First-principles data

crystal  space group  theory  remark  ΔE_mix vs. P3m1 Cd₃STe₂ and P3m1 Cd₃SSe₂ [meV atom⁻¹]
Cd₃STeSe  Cm, No. 8  PBEsol+D3(BJ)  doubtful: it includes the strain energy of another functional's geometry  3.068